DFT results

With DD-PBE0 on HSE06 geometries, we obtain for Li on Ga's site next to Sn on Ga's site in wurtzite GaN in P63mc (charge 0, spin 1/2, about C1 symmetry, nucleus: Ga with 4 N at 1.92 to 1.95 Å, 1.94 Å from the atom with the most spin) (remark: the isotropic part lacks core polarization) a Fermi contact term for ⁶⁹Ga of -98.1 MHz and an anisotropic part (A∥ − a_iso)/2 of the ⁶⁹Ga hyperfine interaction of -0.97 MHz.